Simulation summary

compound, space group, case, functional, remark, result
monoclinic NbTe2(10-1)/cubic Cu3VS4(100) stack, -, -, r²SCAN+rVV10, -, interface dipole potential step ΔV -0.80 eV
HgTlBr3, #11, -, r²SCAN+rVV10, -, EFG tensor eigenvalue V_zz for Hg -37.4 ×10²¹ V/m²; (V_xx − V_yy)/V_zz at the Hg site 0.18; abs(C_Q) for Hg 350 MHz; Hg NQR frequency ν_NQR (highest line) 176 MHz
AgTe, C2/m, -, r²SCAN+rVV10, -, T_vis of a 10 nm film 52 %
NpRb2S2Cl2, #139, -, r²SCAN+rVV10, -, EFG tensor eigenvalue V_zz for Rb -2.26 ×10²¹ V/m²; (V_xx − V_yy)/V_zz at the Rb site 0.00; abs(C_Q) for Rb 7.28 MHz; Rb NQR frequency ν_NQR (highest line) 3.64 MHz; EFG tensor eigenvalue V_zz for S 1.05 ×10²¹ V/m²; (V_xx − V_yy)/V_zz at the S site 0.02
C2/m Al2O3(100) on Imma Zn2SnO4(011) [spinel (111)], -, -, r²SCAN+rVV10 with HSE06 band edges, -, E_v(Al2O3) - E_v(Zn2SnO4) -0.22 eV; E_c(Al2O3) - E_c(Zn2SnO4) 3.60 eV
Co2CaGeAs, #107, -, r²SCAN + spin-orbit coupling, -, Co orbital moment for magnetization along [1 −1 0] 0.050 μB; Co orbital moment for magnetization along [110] 0.035 μB
Ba3NaO2, #63, -, r²SCAN+rVV10, -, ω_p 1.02 eV; r.m.s. Fermi speed 2.71 ×10⁵ m/s; ρ_0λ product 137 ×10⁻¹⁶ Ω m²; smallest intraband plasma frequency 0.67 eV; highest plasma frequency ω_p in any direction 1.42 eV; product of resistivity and electron mean free path along the most favourable axis 75.7 ×10⁻¹⁶ Ω m²
Fe2LiBr8, #2, -, r²SCAN+U+rVV10 shifted to the HSE06 gap, -, index of refraction at 589 nm along a principal axis tilted 31° from b 1.93; refractive index at 23° from [001] at a wavelength of 589 nm 2.02; n(589 nm) at 27° from the a axis 2.46
Co2YLa, #26, -, r²SCAN + spin-orbit coupling, -, orbital moment of La for c-axis magnetisation -0.012 μB; orbital moment of Y for c-axis magnetisation -0.009 μB; La orbital moment for magnetization along the a axis -0.012 μB; Y orbital moment for magnetization along the a axis -0.006 μB
ZnCu6Mn, #187, -, r²SCAN + spin-orbit coupling, -, magnetocrystalline anisotropy coefficient 0.074 MJ/m³; MAE 0.045 meV per magnetic atom
Ag3ClF3, #2, -, r²SCAN shifted to the HSE06 gap, -, direct contribution to the absorption coefficient at 589 nm 39 per μm
a-Sr0.7Hf0.3O1.3–GaN interface, -, -, r²SCAN, a learned potential made the glass, insulator density 5.565 g cm⁻³; insulator's high-frequency relative permittivity ε_∞ 3.302
Mn3MgI8, #166, -, r²SCAN+U+rVV10, -, (V_xx − V_yy)/V_zz at the Mn site 0.21
Ti3Co2Au, P4/mmm, -, r²SCAN + spin-orbit coupling, -, magnetocrystalline anisotropy coefficient 1.09 MJ/m³; MAE 0.30 meV per magnetic atom; μ₀H_K 7.9 T; magnetic hardness parameter √(K/(μ₀M_s²)) 3.37; theoretical maximum energy product 24 kJ/m³
CaV4O6, P21/m, -, r²SCAN+U shifted to the HSE06 gap, -, n(589 nm) 1.03
AuMo2Nb3, #123, -, r²SCAN, -, EFG tensor eigenvalue V_zz for Au -14.5 ×10²¹ V/m²; (V_xx − V_yy)/V_zz at the Au site 0.00
AlAu2Cu4, #65, 197Au Mössbauer effect, r²SCAN, -, nuclear quadrupole splitting of Au 2.02 mm/s; EFG tensor eigenvalue V_zz for Au 17.3 ×10²¹ V/m²; (V_xx − V_yy)/V_zz at the Au site 0.79
ZnMnSc4, #2, -, r²SCAN, -, maximum sphere-projected spin moment 3.71 μB
Ti4TaPt5, P4/mmm, -, r²SCAN, -, EFG tensor eigenvalue V_zz for Ta 5.55 ×10²¹ V/m²; abs(C_Q) for Ta 426 MHz; Ta NQR frequency ν_NQR (highest line) 91.2 MHz
CrO2F2, #12, -, r²SCAN+rVV10 shifted to the HSE06 gap, -, "refractive index (589 nm, nearly ⊥ bc plane) 1.62; refractive index along the b axis at 589 nm 1.70; refractive index at 4° from [001] at a wavelength of 589 nm 2.53"
MnCO5, #1, -, r²SCAN+U+rVV10, -, elastic constant C45 2.0 GPa; elastic constant C46 -3.4 GPa; elastic constant C56 -0.9 GPa
Ca5Si2Bi2, #64, -, r²SCAN+rVV10, -, ω_p 0.76 eV; r.m.s. Fermi speed 1.15 ×10⁵ m/s; ρ_0λ product 115 ×10⁻¹⁶ Ω m²; smallest intraband plasma frequency 0.55 eV; highest plasma frequency ω_p in any direction 0.86 eV; product of resistivity and electron mean free path along the most favourable axis 88.9 ×10⁻¹⁶ Ω m²
AuNiLaCa, #38, 197Au Mössbauer effect, r²SCAN, -, nuclear quadrupole splitting of Au 1.40 mm/s; EFG tensor eigenvalue V_zz for Au 12.4 ×10²¹ V/m²; (V_xx − V_yy)/V_zz at the Au site 0.62
β-Li2TiO3, C2/c, -, r²SCAN, -, phonon entropy at 50 K 2.4 J/(mol K)